{"formula": "InV2", "sg": "No. 139", "xc": "optB88-vdW", "density of states within about 0.2 eV of the Fermi energy [states/eV per atom]": 0.722, "average Fermi velocity [10⁵ m/s]": 3.405}
{"formula": "(10-10) Pt2Nb3Ta3 surface", "sg": "No. 155", "case": "4.2 Å film", "xc": "PBEsol", "density of states within about 0.2 eV of the Fermi energy [states/eV per atom]": 1.122}